First-principles data

* orthorhombic Hf3GeC in Cmcm, no. 63: r2SCAN B0 168 GPa
* monoclinic Sc5SbTe5 in Cm, no. 8: r2SCAN B0 53 GPa